DFT results

cesium palladium protactinium selenide (CsPdPaSe3) (P21/m) was studied in r²SCAN+rVV10, where its average Cs Bader charge equals 0.79 e, its average Pd Bader charge equals -0.12 e, its average Pa Bader charge equals 2.07 e and its average Se Bader charge equals -0.91 e.
Within DFT-r2SCAN, thulium nickel phosphide (TmNi4P2) (P42/mnm) is found to have a principal component of the electric field gradient at the nickel site of -1.52 ×10²¹ V/m², an EFG asymmetry (Ni) of 0.28, an abs(C_Q) for Ni of 5.95 MHz, a highest Ni NQR frequency of 3.01 MHz, a principal component of the electric field gradient at the phosphorus site of 2.05 ×10²¹ V/m² and an EFG asymmetry (P) of 0.61.
the Sr-Fe-In compound SrFe2In9 (P6/mmm) was studied in DFT-r2SCAN, where its mean Bader atomic volume of strontium equals 23.8 Å3, its mean Bader atomic volume of iron equals 15.3 Å3 and its mean Bader atomic volume of indium equals 25.9 Å3.
Within r²SCAN+rVV10, rubidium thallium osmium chloride (RbTlOsCl6) (C2) is found to have a V/N of 30.1 Å³/atom.
CaPdZn2Si (Imm2) was studied in DFT-r2SCAN, where its computed band gap equals 0.00 eV.
lithium strontium manganese bromide (LiSrMnBr6) (P312) was studied in r²SCAN+U+rVV10, where its Mn–Br nearest-neighbor distance equals 2.59 Å, its Li–Br nearest-neighbor distance equals 2.66 Å and its Sr–Br nearest-neighbor distance equals 3.04 Å.
Ce2O2IBr (P4mm) was studied in r²SCAN+U, where its per-atom electron population of the occupied Ce(5d) states equals 1.2, its Ce 5d-band center vs. VBM (occupied states) equals -4.45 eV, its per-atom electron population of the occupied Ce(4f) states equals 1.2, its Ce 4f-band center vs. VBM (occupied states) equals -0.51 eV, its per-atom electron population of the occupied O(2p) states equals 4.7 and its O 2p-band center vs. VBM (occupied states) equals -4.16 eV.
Within r²SCAN+rVV10, lanthanum bismuth telluride (La8Bi5Te) (I-4) is found to have a ħω_p of 1.53 eV, an rms electron group velocity at E_F of 1.75 ×10⁵ m/s, a resistivity–mean free path product (ρλ) of 41.2 ×10⁻¹⁶ Ω m², a lowest plasma frequency ω_p of 1.49 eV, a max. plasma freq. of 1.54 eV and a ρ_0λ along the best axis of 40.1 ×10⁻¹⁶ Ω m².
Within DFT-r2SCAN, Tl4CaCdO8 (R3m) is found to have an interband imaginary permittivity ε″ at 3 eV of 2.5 and an interband imaginary permittivity ε″ at 5 eV of 2.5.
Within r²SCAN+rVV10, Cs(NH3)2NH2 (C2221) is found to have a per-atom electron population of the occupied Cs(5p) states of 6.0, a Cs 5p-band center vs. VBM (occupied states) of -7.95 eV, a per-atom electron population of the occupied N(2p) states of 4.4, a N 2p-band center vs. VBM (occupied states) of -4.48 eV, a per-atom electron population of the occupied H(1s) states of 0.5 and a H 1s-band center vs. VBM (occupied states) of -6.92 eV.
Within DFT-r2SCAN, Ti8Al4C3O (P-3m1) is found to have an average Ti Bader charge of 1.37 e, an average Al Bader charge of -0.82 e, an average C Bader charge of -2.05 e and an average O Bader charge of -1.51 e.
potassium uranium bromide (KUBr6) (Cc) was studied in r²SCAN+rVV10, where its electron effective mass m* along a direction tilted 7° from the reciprocal axis a* equals 3.2 m_e and its electron effective mass in a direction tilted 7 degrees from the c axis equals 31 m_e.
Mo5Fe (Cmmm) was studied in DFT-r2SCAN, where its resistivity–mean free path product along the worst axis equals 24.0 ×10⁻¹⁶ Ω m².
zirconium tin germanide (ZrSnGe) (Cmcm) was studied in DFT-r2SCAN, where its ħω_p equals 2.97 eV, its rms electron group velocity at E_F equals 5.30 ×10⁵ m/s, its resistivity–mean free path product (ρλ) equals 31.7 ×10⁻¹⁶ Ω m², its lowest plasma frequency ω_p equals 1.65 eV, its max. plasma freq. equals 3.55 eV and its ρ_0λ along the best axis equals 23.8 ×10⁻¹⁶ Ω m².
the Hf-Ni-Rh-Pd compound HfNiRhPd (Pmmm) was studied in DFT-r2SCAN, where its Hf–Rh nearest-neighbor distance equals 2.70 Å and its Ni–Pd nearest-neighbor distance equals 2.70 Å.
the V-Cu-Zn compound VCu4Zn5 (P4/mmm) was studied in DFT-r2SCAN, where its elastic stiffness constant C11 equals 200 GPa, its elastic stiffness constant C12 equals 68.1 GPa, its elastic stiffness constant C13 equals 122 GPa, its elastic stiffness constant C33 equals 152 GPa, its elastic stiffness constant C44 equals 99.9 GPa and its elastic stiffness constant C66 equals 36.2 GPa.
FeAsO (P21/c) was studied in DFT-r2SCAN, where its elastic stiffness constant C46 equals -8.9 GPa.
Ga2SbSe4 (P4/nnc) was studied in r²SCAN+rVV10 shifted to the HSE06 gap, where its computed absorption onset relative to the band gap equals 0.20 eV, its threshold energy for direct absorption of 10 per micrometer equals 2.75 eV, its direct absorption coefficient at 589 nm equals 0.00 per μm and its ideal solar cell efficiency for a 0.5 μm thick absorber with direct absorption only equals 9.6 %.
Within DFT-r2SCAN, the U-Be compound UBe13 (Fm-3c) is found to have a spectral reflectance R(λ) at 450 nm of 48 %, a spectral reflectance R(λ) at 550 nm of 47 %, a spectral reflectance R(λ) at 633 nm of 48 % and a spectral reflectance R(λ) at 650 nm of 49 %.
ErMoO4Cl (C2/m) was studied in DFT-r2SCAN, where its modulus of rigidity (G) equals 21.2 GPa, its Young's modulus of elasticity equals 58.6 GPa, its Poisson's coefficient ν equals 0.38, its ρ_calc equals 5.11 g/cm3, its bulk modulus (K) equals 82.3 GPa and its A_U equals 13.
strontium rhodium germanide (SrRh3Ge2) (P6/mmm) was studied in DFT-r2SCAN, where its modulus of rigidity (G) equals 78.9 GPa, its Young's modulus of elasticity equals 200 GPa, its Poisson's coefficient ν equals 0.27, its ρ_calc equals 8.52 g/cm3, its bulk modulus (K) equals 142 GPa and its A_U equals 0.09.
Within DFT-r2SCAN, Pr3Si2S8Br (C2/c) is found to have an elastic stiffness constant C46 of -0.4 GPa.
Within DFT-r2SCAN, the La-Ag-Sn compound La2Ag3Sn2 (C2/m) is found to have an interband imaginary permittivity ε″ at 0.5 eV of 35, an interband imaginary permittivity ε″ at 0.75 eV of 29, an interband imaginary permittivity ε″ at 1 eV of 28, an interband imaginary permittivity ε″ at 1.25 eV of 27, an interband imaginary permittivity ε″ at 1.5 eV of 21 and an interband imaginary permittivity ε″ at 2 eV of 17.
C15H10N2S (P-1) was studied in r²SCAN+rVV10, where its computed band gap equals 2.73 eV.
Within DFT-r2SCAN, HfPd5Si (P4/mmm) is found to have a V/N of 15.5 Å³/atom.
Within r²SCAN+rVV10 shifted to the HSE06 gap, C10H12N2O6S2 (P21/c) is found to have a refractive index along the b axis at 589 nm of 1.69, a principal refractive index at 589 nm (27° from a) of 1.94 and a n (λ = 589 nm, E at 24° to c) of 2.05.
Within DFT-r2SCAN, Y4O4S3 (Amm2) is found to have an E above hull of 27 meV per atom, a cohesive energy of 6.51 eV/atom and a ρ_calc of 4.61 g/cm3.
Within DFT-r2SCAN, the Ta-Rh-Cu compound TaRhCu (Imm2) is found to have an interband imaginary permittivity ε″ at 0.5 eV of 18, an interband imaginary permittivity ε″ at 0.75 eV of 16, an interband imaginary permittivity ε″ at 1 eV of 16, an interband imaginary permittivity ε″ at 1.25 eV of 25, an interband imaginary permittivity ε″ at 1.5 eV of 28 and an interband imaginary permittivity ε″ at 2 eV of 19.
Ba2Sr2Pt3 (C2/m) was studied in DFT-r2SCAN, where its V/N equals 31.7 Å³/atom.
Within DFT-HSE06, copper neptunium iridium oxide (Cu2NpIrO8) (Cmmm) is found to have a computed minimum direct energy gap of 0.34 eV.
Within r²SCAN+U, Ca2MnZrO6 (P21/c) is found to have a spacing between the uppermost valence band and the next one of like spin of 0.00 eV.
Within r²SCAN+rVV10 shifted to the HSE06 gap, RbSe3S (P-1) is found to have a refractive index extrapolated to infinite wavelength of 2.82, a high-frequency relative permittivity of 7.96, an index of refraction at 589 nm of 2.68, an optical birefringence (λ → ∞) of 1.175, a Δn(589 nm) of 0.953 and a threshold energy for direct absorption of 1 per micrometer of 0.86 eV.